- AlMe3 adsorbed on α-cristobalite SiO2(101) with 2.4 OSiMe3 and 2.4 OH per nm², coverage 0.61 per nm², intact: RPA@PBEsol//r²SCAN+rVV10 (remark: not checked against measurements; distant slab atoms move, so it may depend on the cell's size; one of several forms of this termination; counts from the monomer, though the vapour can be largely dimers) ΔE$_{ads}$ (negative means binding) -0.64 eV
- polar orthorhombic (space group No. 29) HfO$_2$ co-substituted with Gd (12.5% of cation sites) and Ti (6.25% of cation sites) plus compensating O-site vacancies (3.12% of O sites), stress-free, one quasi-random Hf26Gd4Ti2O62 cell, single domain, axis 1 the long one and 3 along the polarization as counted from fluorite: DFT (PBEsol) (remark: not checked against measurements; the polar phase is strongly distorted) piezoelectric strain constant d$_{33}$ -1.2 pm/V, piezoelectric strain constant d$_{31}$ -1.0 pm/V, piezoelectric strain constant d$_{32}$ -0.7 pm/V, piezoelectric strain constant d$_{15}$ 0.7 pm/V, piezoelectric strain constant d$_{24}$ 9.5 pm/V, d33,f (clamped film, along c) -1.72 pm/V
- clean NiSi(010) slab (Miller indices referred to the Pnma cell with b shortest), Ge atom (bonded to 3 H, and to 2 Ni of the surface) of intact adsorbed GeH4, coverage 0.89 per nm²: RPBE ΔSCF on r²SCAN+rVV10 geometries (remark: not checked against measurements; the thin slab distorts; the surface is metastable, as it has a lower form; partly dissociated, with a bond stretched by over 18%; a 3p hole stands in for the 3d one; at best metastable, as a reacted form is lower) Ge 3d5/2 chemical shift from germanium bonded to 4 H in the free GeH$_4$ molecule, vacuum-referenced by adding the adsorbate-free surface's work function -2.37 eV
- bare RuAl(110), Al atom (in C2H6Al; bonded to 2 C, and to 2 Ru of the surface) of reacted AlMe2Cl (split into C2H6Al (on Ru) and Cl (on Al and Ru)), coverage 1.00 per nm²: r²SCAN+rVV10 (remark: other products may be lower) shortest Al–C bond length 1.95 Å, maximum Al–C bond length 2.16 Å, minimum Al–Ru bond distance to the substrate 2.44 Å, maximum bond length r$_{max}$(Al–Ru_surf) 2.48 Å, vertical position with respect to the top non-H surface atom prior to adsorption 2.0 Å
- one Fe atom on free-standing monolayer 1T-PtSe2 with two Se vacancies, one in each face and as close as they can be, where it lands, in a periodic sheet of 46 atoms: HSE06+rVV10 on r²SCAN+rVV10 geometries ε$_{HOMO}$ relative to E$_{vac}$ on the atom's side -5.39 eV, E$_{LUMO}$ vs. vacuum level on the side with the atom -4.50 eV
- CuAu-ordered Ga$_{0.5}$Al$_{0.5}$As (No. 115), Be$_{Al}$ defect, an ordered alloy, with the pure elements as reservoirs: hybrid DFT (HSE06) (remark: not checked against measurements) formation energy for E$_F$ in the middle of the band gap 0.72 eV, ground-state defect charge for E$_F$ − E$_V$ = E$_g$/2 -1 e, defect formation energy ΔH$_D$,q (q = -1, E$_F$ = E$_V$) 1.65 eV
- Al on In's site with added H near the interface of amorphous HfO2 on amorphous In3GaZn2O8, 3.3 Å into the amorphous In3GaZn2O8 from interface 1: DFT (r2SCAN) (remark: one site in one model; not checked against measurements) E$_B$, positive when bound, relative to interstitial H 6.3 Å deep in amorphous In$_3$GaZn$_2$O$_8$, E$_F$ = E$_{VBM}$ of amorphous In$_3$GaZn$_2$O$_8$ -0.10 eV, binding energy (positive if bound) relative to interstitial H 6.3 Å into the amorphous In$_3$GaZn$_2$O$_8$, Fermi level at mid-gap of amorphous In$_3$GaZn$_2$O$_8$ -0.10 eV, binding energy (positive if bound) relative to interstitial H 6.3 Å into the amorphous In$_3$GaZn$_2$O$_8$, Fermi level at the CBM of amorphous In$_3$GaZn$_2$O$_8$ -0.10 eV
- amorphous Ga$_2$O$_3$ (a-Ga$_2$O$_3$), O atom (bonded to 3 Ga; 2.57 Å from the defect) at an O vacancy (charge 0; the missing O was bonded to 3 Ga; nearest metals Ga at 1.2 Å, Ga at 1.9 Å, Ga at 2.5 Å, Ga at 3.3 Å and Ga at 3.4 Å): LAK on r²SCAN geometries (remark: such values missed their lab check; a learned potential made the glass; includes a lasting rearrangement of the glass) ¹⁷O QCC (C_Q) -5.76 MHz
- one Bi atom on free-standing graphene with a six-atom hole (one ring) whose 6 rim atoms are replaced by O: r²SCAN+rVV10 (remark: this method missed its lab check) binding energy at the most stable site, relative to the free atom (positive = bound) 0.22 eV, energy at the most stable site relative to bulk Bi 2.33 eV, energy of the lowest-energy site referenced to the adatom on the pristine sheet -0.04 eV
- monoclinic P21/c HfO$_2$ doped with 6.25% Ti on the cation sites, clamped to the polar phase's (001) plane at -2% biaxial strain, in its own lowest orientation, one quasi-random Hf30Ti2O64 cell: r²SCAN+rVV10 (remark: not checked against measurements) min(a$_{pc}$, b$_{pc}$, c$_{pc}$) 4.899 Å, length of the middle pseudocubic axis 5.118 Å, largest pseudocubic lattice parameter 5.315 Å
- CTa (No. 225), Ru$_{i}$ defect: DFT (r2SCAN) (remark: not checked against measurements) impurity formation energy of Ru with μ_Ru = E$_{bulk}$(Ru) 8.91 eV
- 5-layer stack of MoS2 in AbA BaB AcA CaC AcA stacking, sites lettered from the bottom, anions in capitals: r²SCAN+rVV10 (remark: not checked against measurements) V_5 − V_4 (mean electrostatic potential at each layer's atoms, layers numbered from the bottom) -7.5 mV, charge transfer (CT) in electrons from lower layer 4 to upper layer 5 0.07 ×10¹² cm⁻²